Calculated properties

Q: What does SevenNet-0 (machine-learned potential) give for Al2GaB2P5 [Cm]?
A: The compression modulus is 94 GPa.

Q: What does DFT-PBEsol give for monoclinic Hf-Zr-Zn-Al compound HfZr$_{2}$Zn$_{3}$Al$_{6}$ [#12]?
A: The formation energy from the elements is -0.5 eV per atom.

Q: What does TM give for monoclinic CdZn$_{3}$Hg$_{2}$S$_{5}$Se [#8] (+3.6% biaxial strain in (001), no Poisson relaxation)?
A: The computed min. direct gap is 0.482 eV.

Task: estimate the SevenNet-0+D3(BJ) (machine-learned potential) result for CdSbO2Cl [P21/m].
Answer: volume 18 A^3/atom

Task: estimate the HSEsol result for orthorhombic Co-Ag compound CoAg$_{5}$ [#65] (remark: not the ground state; doubtful).
Answer: spin polarization P close to the Fermi level -4.27 %

Task: estimate the DFT-r2SCAN result for tetragonal Be$_{2}$SnGeP$_{4}$ [#82].
Answer: electron effective mass m* 0.35 m0

Q: What does PBEsol+D3 give for cubic barium lanthanum selenide BaLa$_{2}$Se$_{4}$ [#227] (remark: doubtful: it includes the strain energy of another functional's geometry)?
A: The formation energy from the elements is -2.0 eV per atom.

Task: estimate the MS2 result for BaAuIn3 [I4mm] (-2% biaxial strain in the (110) plane).
Answer: N(E) within ~0.2 eV of E$_{F}$ 0.401 states/eV per atom

Task: estimate the PET-OMat-S (machine-learned potential) result for trigonal Pb$_{2}$ZnSSe$_{2}$ [#164].
Answer: polycrystalline shear modulus in the Voigt-Reuss-Hill approximation 11.71 GPa, Hill-averaged Young's modulus 32.70 GPa, elastic constant C$_{11}$ 68.04 GPa, elastic constant C$_{12}$ 49.36 GPa, elastic constant C$_{13}$ 36.52 GPa and elastic constant C$_{33}$ 92.84 GPa

Q: What does DFT-PBEsol give for full-Heusler Sr$_{2}$AuBi?
A: The frequency of the lowest Γ-point optical mode (negative values denote imaginary frequencies) is 36.27 cm-1.

Task: estimate the LDA+SOC result for CsYSe2 [P-3m1] (remark: doubtful).
Answer: electron effective mass m* 0.48 m0

Q: What does DFT-r2SCAN give for rhombohedral calcium cobalt fluoride CaCoF$_{6}$ [#166] (constrained to the BaCoF$_{6}$ lattice)?
A: The magnetic moment per atom is 0.6 μB/atom.